According to DFT (r2SCAN), Ni<sub>2</sub>SrGe<sub>2</sub> (#139) has a density ρ of 6.52 g/cm3, a decomposition energy (negative if stable) of -16 meV per atom, a cohesive energy per atom of 4.29 eV atom⁻¹ and an electronic DOS g(E<sub>F</sub>) of 0.59 per eV per atom.
At the VASP (PBEsol with hybrid band edges) level, BAs with 10% BP, doped with 10^18.75 cm⁻³ Be, grown at 900 °C with anion share 0.25 and 10^−3 bar of hydrogen, annealed at 575 °C (remark: an upper limit) shows a log10(compensating charge concentration [cm^-3]) of 12.